Computed values

Task: estimate the r²SCAN result for the Zn(Ni) defect (next to 4 Al and 8 Ni) in AlNi6Zr (P4/mmm) (1 in 24).
Answer: DOS near E_F (about ±0.4 eV) 0.481 states/eV per atom

Q: What does r²SCAN give for Re substituting for Ti in Ti4Co7Ge6 (Im-3m) (1 in 8)?
A: The DOS near E_F (about ±0.4 eV) is 0.754 states/eV per atom.

Task: estimate the r²SCAN result for Pt6Ag2Zn (Fmmm).
Answer: DOS near E_F (about ±0.4 eV) 0.832 states/eV per atom

Task: estimate the GGA-PBEsol result for a neutral Zr vacancy (next to 2 Ge and 4 Si) in Zr3GeSi (C2/m) (30-atom cell).
Answer: DOS near E_F (about ±0.4 eV) 0.713 states/eV per atom